First-principles data

According to DFT-LDA, AgNbO3 in R-3 has a CBM effective mass of 1.74 m₀.
According to HSE06 hybrid DFT, chalcopyrite CuGaTe2 in I-42d (+3% uniaxial strain along [100]) has a CBM effective mass of 0.10 m₀.
At the r2SCAN meta-GGA level, orthorhombic SrZrO$_{3}$ in #63 (at 5 GPa) shows a CBM effective mass of 0.62 m₀.
According to DFT (PBEsol), CdTe in P42/mnm (+2.25% shear strain between [001] and [110]) has a CBM effective mass of 0.07 m₀. When unstrained CdTe (zincblende, F-43m) is measured, the electron mass is 0.1 m_e (300 K).
At the DFT (PBEsol) level, monoclinic HfZrTi$_{2}$O$_{8}$ in #6 shows a CBM effective mass of 1.29 m₀.
At the HSE06 hybrid DFT level, monoclinic Pd$_{2}$TeSeO$_{6}$ in #8 shows a CBM effective mass of 0.81 m₀.
According to AK13, monoclinic MgPb$_{3}$S$_{4}$ in #12 (+1% biaxial strain in the (001) plane) has a CBM effective mass of 0.40 m₀.
At the r2SCAN meta-GGA level, hexagonal CsSrCO$_{3}$F in #187 (-3% biaxial strain in the (11-20) plane) shows a CBM effective mass of 0.53 m₀.
According to DFT (PBEsol), monoclinic Mg$_{4}$CdSnS$_{6}$ in #10 has a CBM effective mass of 0.31 m₀.
At the TASK level, rhombohedral C$_{4}$F$_{6}$ in #166 (at 6 GPa) (remark: doubtful) shows a CBM effective mass of 4.20 m₀.
According to DFT-LDA, Cd6SSe2Te3 in Pmm2 has a CBM effective mass of 0.04 m₀.
At the r2SCAN meta-GGA level, triclinic Ag$_{2}$Zn$_{2}$AlGaSe$_{6}$ in #1 shows a CBM effective mass of 0.13 m₀.
According to r2SCAN meta-GGA, monoclinic CaSnSb$_{2}$O$_{8}$ in #12 has a CBM effective mass of 0.26 m₀.
According to DFT-LDA, monoclinic C$_{4}$H$_{6}$ in #12 (-1.5% biaxial strain in the (001) plane) has a CBM effective mass of 0.87 m₀.
At the HSE06+D3(BJ) level, triclinic C$_{6}$H$_{6}$N$_{4}$O$_{2}$ in #2 (-1% biaxial strain in the (100) plane) (remark: doubtful) shows a CBM effective mass of 2.67 m₀.
At the DFT (PBEsol) level, tetragonal Na$_{2}$LiSbSe$_{4}$ in #82 (on the lattice of Na2LiPSe4) shows a CBM effective mass of 0.68 m₀.